Computed values

[transition-state theory on RPBE//r2SCAN+rVV10] hydroxylated m-HfO2(-111) (2.3 terminal OH, 2.3 bridging OH and 2.3 H2O nm⁻²), reaction O-H* + BCl3 → O-BCl2* + HCl (first ligand exchange), in-plane supercell area of 1.31 nm² (remark: r2SCAN+rVV10 missed its lab check on barriers; a lower path may exist; other bonds change too): log10 of the rate constant (s⁻¹) for reaction from the adsorbed state at 100 °C = 2.7, log10 of the rate constant (s⁻¹) for reaction from the adsorbed state at 200 °C = 5.0, log10 of the rate constant (s⁻¹) for reaction from the adsorbed state at 300 °C = 6.5, log10 of the rate constant (s⁻¹) for reaction from the adsorbed state at 400 °C = 7.5
[HSE06 on r2SCAN+rVV10 geometries] freestanding (100)-oriented nonpolar Pbcn Hf0.5Zr0.5O2 thin film with a thickness of 6 cation layers, Miller indices referred to a 4.9 × 5.7 × 5.2 Å cell, alternating Hf and Zr planes, 1 O replaced by NH per 30 Å² cell on each surface (remark: not checked against measurements; it may have no barrier to the lower form; sensitive to the arrangement of H; only metastable): absolute value of the vacuum-level discontinuity across the film = 0.00 eV
[rev-vdW-DF2] Ru(0001)-(2×2)-O (hcp hollow, 1/4 ML), band of the C-C stretch of CH bonded to two C and Pt (mixed with the bend of CH bonded to two C and Pt; antisymmetric deformation of CH3 bonded to Pt; the highest in wavenumber of 4 such; one mode per cell) at the reacting site after the step Pt(MeCp)Me3 → C9H15Pt* + H* (Pt(MeCp)Me3 dissociates at a C-H bond of the ring's methyl), in-plane cell area of 1.0 nm² (remark: such values missed their lab check in r2SCAN+rVV10; the product may have lower forms): harmonic normal-mode frequency = 1412 cm^-1
[r2SCAN+rVV10] single Mg adatom at an A step (with a square microfacet) of Au(111) (remark: this method missed its lab check on barriers; the adatom is metastable, as it's lower once it enters or rearranges the surface): migration barrier on the upper terrace, by hopping = 0.069 eV, E_a for hopping along the step foot = 0.425 eV, descent saddle-point energy for the hop mechanism, relative to the upper-edge adsorption site = 0.303 eV, saddle-point energy for hopping down the step relative to the terrace-diffusion saddle point = 0.260 eV, step-down diffusion barrier via atomic exchange, relative to the upper-edge site = 0.044 eV, Ehrlich–Schwoebel barrier for exchange (step-descent saddle energy minus terrace saddle energy) = 0.001 eV
[HSE06] monoclinic zirconium(IV) oxide (P21/c, monoclinic), Nb–N complex (Nb_Zr–N_O), charge +1, spin 1/2, on the O site with 3 Zr at a mean 2.09 Å, about C1 symmetry, nucleus: N with 1 Nb at 2.02 Å and 2 Zr at 2.19 to 2.25 Å, part of the defect and with the most spin (remark: this charge is never the stable one): spin-up minus spin-down p occupation in the atom's PAW sphere = 0.519 electrons
[ωB97X-D3(BJ)] gaseous triplet PtH(CH3)2(PH2) (remark: a species has a lower, rearranged form; a species is a high-lying triplet, not what would really form): molecular dipole moment = 1.57 D
[HSE06] a Ge dangling bond (backed by two Ge and one O) with added SH near the interface of Al2O3 on Ge(001), 0.8 Å into the Ge from interface 1, the upper (001) face of Ge against Al2O3 (remark: one site in one model; shallow levels aren't counted; a lower structure may be missing): q for all E_F within the Ge band gap = 0.00 e
[RPBE//r2SCAN+rVV10] 4H-SiC(0001) with one H on each top Si atom, after adsorbing 6.1 HCl per nm², removal of one surface atom as SiCl3(g), surface area of 0.98 nm² per cell (remark: not checked against measurements; a rebuilt layer, which a real surface needn't reach; an upper bound; on the hexagonally stacked one of this polytype's two terraces): removal energy at the easiest site found, with any ligands taken from the surface = 2.58 eV
[optB86b-vdW] antiparallel bilayer of H-WTe2 on GaS sliding from AbbA BaB to AbbA CbC stacking, anion positions in capital letters, lowest plane first, strained to remove the lattice mismatch (remark: not checked against measurements): lattice constant = 3.559 Å, change in the electrostatic potential step (top vacuum minus bottom vacuum) = -5.6 mV, switchable out-of-plane polarization P_2D (half the absolute change in dipole per area) = 0.025 pC/m
[PBEsol on HSE06 geometries] rutile TiO2 (P42/mnm), Ni on Ti's site, charge -1, spin 1/2, about C2h symmetry, nucleus: O with 2 Ti at 1.87 Å and 1 Ni at 2.05 Å, 2.05 Å from the atom with the most spin, mean of 2 alike: ¹⁷O isotropic hyperfine coupling constant = -57.7 MHz, anisotropic ¹⁷O hyperfine coupling constant b (A∥ = a + 2b) = -9.63 MHz, e²qQ/h for ¹⁷O = -2.90 MHz, atomic spin population (Voronoi partitioning) = 0.067 electrons
[optB88-vdW//rev-vdW-DF2] the reaction CH* + O* → OH* + C* on Rh(100) (remark: not checked against measurements): reaction energy E_rxn, non-interacting separate adsorbates = -0.20 eV
[r²SCAN] non-crystalline In-Zn oxide of metal composition In:Zn = 1:1, In atom (bonded to 5 O; 3.81 Å from the defect) at an O vacancy holding two H (charge 0; as two H on metals; the missing O was bonded to 3 In and 1 Zn; nearest metals Zn at 1.9 Å, In at 2.1 Å, In at 2.2 Å, In at 2.8 Å and In at 3.0 Å) (remark: not checked against measurements; a learned potential made the glass; with the core hole its sign may differ): initial-state In 1s core-level shift (CLS) from the mean In binding energy in the defect-free film = 0.08 eV, initial-state ΔBE(In 1s) vs. the same atom without the defect = 0.08 eV